| Compound | Symmetry | Case | Theory | Result |
|---|---|---|---|---|
| Zr3Ru | P4/mmm | - | r2SCAN with the coupling to phonons | Sommerfeld constant from r2SCAN with any spin-orbit coupling correction included 12.87 mJ/(mol K²) |
| LaNiSi2 | Cmcm | - | r2SCAN with the coupling to phonons | Sommerfeld constant from r2SCAN with any spin-orbit coupling correction included 5.77 mJ/(mol K²) |
| ScPdCu4 | F-43m | - | r2SCAN with the coupling to phonons | Sommerfeld constant from r2SCAN with any spin-orbit coupling correction included 15.74 mJ/(mol K²) |
| Ti2Mo2C3 | C2/m | - | r2SCAN with the coupling to phonons | Sommerfeld constant from r2SCAN with any spin-orbit coupling correction included 7.61 mJ/(mol K²) |
| Sr3Ga3Al | Imm2 | spin-orbit: if heavy | r2SCAN with the coupling to phonons | Sommerfeld constant from r2SCAN with any spin-orbit coupling correction included 16.12 mJ/(mol K²) |
| Sc5AsTe5 | C2/m | - | Eliashberg theory (on r2SCAN's linear response, with PBEsol's spin-orbit correction) | Sommerfeld constant from r2SCAN with any spin-orbit coupling correction included 13.73 mJ/(mol K²); anisotropic Eliashberg Tc with the r2SCAN functional (incl. SOC correction, if any) 0.0 K; electron-phonon mass enhancement parameter λ 0.24; superconducting critical temperature Tc from the isotropic Eliashberg equations 0.0 K; product λ⟨ω²⟩ of EPC constant and mean square phonon frequency in r2SCAN, with any SOC correction 89 meV²; ω_log (r2SCAN, with any SOC correction) 15.8 meV |
| CaPd4P2 | P42/mnm | - | r2SCAN with the coupling to phonons | Sommerfeld constant from r2SCAN with any spin-orbit coupling correction included 12.88 mJ/(mol K²) |
| Sc4CS2 | Cmmm | - | r2SCAN with the coupling to phonons | Sommerfeld constant from r2SCAN with any spin-orbit coupling correction included 9.09 mJ/(mol K²) |